* amorphous InGaZnO4, Ga atom (bonded to 4 O; 3.93 Å from the defect) at an O vacancy (charge 0; the missing O was bonded to 2 In and 1 Ga; nearest metals In at 1.9 Å, In at 1.9 Å, Ga at 3.0 Å, In at 3.1 Å and Ga at 3.5 Å): r2SCAN meta-GGA (remark: such values missed their lab check; a learned potential made the glass) ⁷¹Ga NMR quadrupolar coupling parameter C_Q -9.7 MHz, EFG asymmetry parameter η 0.87
* Si-terminated bare CoSi2(111) surface (outermost trilayer Si-Co-Si), F atom (bonded to Si of the surface; one of 3 alike) of reacted SF6 (split into F3S (on Co) and 3 × F (on Si)), adsorbed at a surface density of 0.91 × 10¹⁴ per cm²: r2SCAN ΔSCF on r2SCAN+rVV10 geometries (remark: its lab check passed, but had no case like this; other products may be lower) Fermi-referenced F 1s XPS binding energy calibrated to a single measured peak 684.74 eV
* HfO2 (Pca21), vacancy of Hf next to interstitial H, charge -3, C1 symmetry: HSE06 at r2SCAN's lattice length of the defect's H-O bond 0.964 angstrom, H...O separation between the hydrogen of the defect and the closest acceptor it points towards 2.321 angstrom
* InAl7N8 (Cm), Cr on In's site, an ordered alloy: r2SCAN with HSE06 band edges (remark: less sure for a partly filled d or f shell; the host's gap may be too narrow; this method missed its lab check) E(2+/1+) - E_VBM 0.59 eV, E_CBM - E(2+/1+) 3.94 eV, E(1+/0) - E_VBM 2.90 eV, E_CBM - E(1+/0) 1.63 eV, E(0/1−) - E_VBM 3.86 eV, E_CBM - E(0/1−) 0.67 eV
* GaCl3 adsorbate on the (101) surface of α-cristobalite SiO2 bearing 2.4 Me3SiO– and 2.4 OH groups per nm², molecular adsorbate, areal density 0.61 nm⁻²: r2SCAN+rVV10 (remark: distant slab atoms move, so it may depend on the cell's size; one of several forms of this termination) E_def(surface) 0.46 eV, deformation energy of the adsorbate 0.30 eV, interaction energy of the deformed adsorbate and surface -1.96 eV, non-local van der Waals contribution to the adsorption energy -0.54 eV, ΔZPE of adsorption 0.03 eV, harmonic wavenumber of the highest-frequency adsorbate mode 429 cm-1
* H-covered Si(001)-2×1, strained by +3.0% in its plane, reaction BH3(g) + H* → BH2* + H2(g) (exchange with a surface group; the two bonds swap partners) at a surface Si atom, periodic surface cell, 2.51 nm²: r2SCAN+rVV10 ZPE contribution to the adsorption energy of the precursor state before reaction 0.12 eV, ΔE_ZPE of the overall reaction, from separated reactants to separated products -0.08 eV
* pseudomorphic Rh bilayer on the Ru(0001) surface: DFT (PBEsol) (remark: the added element's arrangement is assumed) d-band centre of top-layer Rh with respect to EF -1.79 eV
* layered hexagonal (held flat) GaN with Sc on 33.3% of the cation sites, with the dopants filling whole columns along c, stress-free, Ga32Sc16N48 cell: DFT-LDA lattice parameter a 3.424 angstrom, c-axis lattice parameter 4.488 angstrom
* bond scission of adsorbed CH2C(O)O that gives CHC(O)O* and H* on molybdenum (321): r2SCAN+rVV10//rev-vdW-DF2 (remark: not checked against measurements) surface reaction energy ΔE, each adsorbate in its own cell -0.49 eV
* clean Pt(111) surface after uptake of 5.0 I atoms/nm², reaction 1/2 I2(g) → I(surface), 0.80 nm^2 surface supercell: rev-vdW-DF2//r2SCAN+rVV10 (remark: r2SCAN+rVV10 missed its lab check; r2SCAN+rVV10's magnetism here may be an artefact) average reaction energy from zero to this coverage -1.64 eV, average reaction energy from 3.7 per nm² to this coverage -1.45 eV
* bare Cu(111), octylphosphonic acid adsorbed, 1.48 nm² cell: r2SCAN+rVV10 (remark: crowded by its periodic images) adsorption-induced dipole moment per cell, positive if its positive end points away from the surface 0.63 e Å, ΔΦ_ads -0.77 eV, adsorption-energy ZPE correction -0.03 eV, adsorption entropy ΔS_ads at 250 °C and 1 bar, harmonic approximation -232 J/(mol K)
* decomposition of adsorbed Ti(HF)(NH)F3 to adsorbed Ti(NH)F3 and adsorbed HF on N/Ti-terminated TiN(100): harmonic transition-state theory on RPBE//rev-vdW-DF2 (remark: freeing the products takes more than this barrier; a reactant or product has no intact minimum) log10(k1/s⁻¹), forward step, T = 200 °C 11.8, log10(k1/s⁻¹), forward step, T = 300 °C 12.0, log10(k1/s⁻¹), forward step, T = 400 °C 12.2
* clean Re(0001), reaction MoCl5 → MoCl4* + Cl* (dissociative adsorption), periodic surface cell, 1.05 nm²: RPBE//r2SCAN+rVV10 (remark: not checked against measurements) pre-reaction adsorption energy, negative when bound -2.83 eV, energy of the product relative to the separated reactants -2.79 eV, best-site reaction energy, separated reactants to product (best of the sites found) -3.39 eV